Simulation summary

formula & space group & system & method & remark & result & measured \\
\hline
monoclinic Sn$_{3}$TaS$_{6}$Se$_{2}$ & Pm & - & r²SCAN-L & doubtful: it includes the strain energy of another functional's geometry & formation energy -0.61 eV/atom & - \\
GaAl5P6 & R3 & Ni substituting for Al (site 2 of 3), 1 in 20 & HSE & - & calculated widest gap near the Fermi level 1.173 eV; calculated gap between filled and empty levels 0.939 eV; net spin moment of the cell 3 μB; largest spin moment on one atom 1.483 μB & - \\
tetragonal Cu$_{3}$PdLa$_{2}$Ge$_{4}$ & P$\bar{4}$m2 & neutral Pd on the Cu site (5-fold site), 30-atom cell, from the pure elements & GGA-PBEsol & - & formation energy -0.79 eV & - \\
monoclinic SnPb$_{4}$Se$_{4}$Te & Cm & substitutional Sb impurity at the Pb site (site 2 of 4), 1 in 12 & PET-OMat-S (machine-learned potential) & - & substitution energy 1.04 eV & - \\
chalcopyrite AgInS2 & I-42d & Hf substituting for In, 1 in 10 & r²SCAN & - & lattice constant a 5.889 Å; lattice constant c 11.43 Å; mean distance from the doped site to its 4 nearest neighbours 2.409 Å; change in volume per atom 0.647 % & - \\
tetragonal Ru$_{8}$GeSi$_{7}$ & P4/mmm & neutral missing Si atom (site 4 of 5), 32-atom cell & GGA-PBEsol & - & density of states within about 0.4 eV of the Fermi level 0.310 states/eV per atom & - \\
orthorhombic Mn$_{3}$Rb$_{2}$Se$_{4}$ & Ibam & neutral Mn on the Rb site, 36-atom cell & TM & not the ground state; doubtful: the moment doesn't fit the electron count, so bands are partly filled on this k-mesh & net spin moment of the cell 4.181 μB; largest spin moment on one atom 4.233 μB & - \\
cubic boron nitride (BN) & F$\bar{4}$3m & substitutional P impurity at the N site, 1 in 27 & PET-OMat-S (machine-learned potential) & - & substitution energy 6.76 eV & - \\
tetragonal PdRh$_{5}$Se$_{8}$ & I$\bar{4}$m2 & neutral Se on the Rh site (6-fold site), 28-atom cell, from the pure elements & r²SCAN+SOC & doubtful: it includes the strain energy of another functional's geometry & formation energy 2.13 eV & - \\
MgPtIn & - & (100) film, about 14 Å thick, with Al for the outermost In & GGA-PBEsol & - & density of states within about 0.2 eV of the Fermi level 0.265 states/eV per atom & - \\
Ta2CrSe4Te2 & P3m1 & Cl substituting for Se (site 4 of 4), 6.25% Cl & SCAN+rVV10 & - & density of states within about 0.4 eV of the Fermi level 0.449 states/eV per atom; spin polarisation near the Fermi level 6.91 %; largest spin moment on one atom 2.919 μB & - \\
TaMnNiRh5 & Pmmm & - & r²SCAN+rVV10 & doubtful: it includes the strain energy of another functional's geometry & energy of mixing from TaMnRh6 and TaMnNi6 in the P4/mmm structure 3.631 meV/atom & - \\
monoclinic SnZnAsSb & Cc & - & PET-OMAD-S (machine-learned potential) & - & bulk modulus 50 GPa & - \\
cotunnite hafnia(010) & - & 8.2 Å film & r²SCAN+rVV10 & - & electron affinity 2.94 eV & HfO2 (phase not stated): electron affinity 2.7 eV \\
wolframite-type nickel molybdate & - & substitutional Zr impurity at the Ni site, 1 in 4 & GGA-PBEsol & not the ground state & substitution energy -6.52 eV & - \\
monoclinic FeNbTa$_{4}$ & C2/m & - & HSE12s & - & magnetic moment 0.30 μB/atom & - \\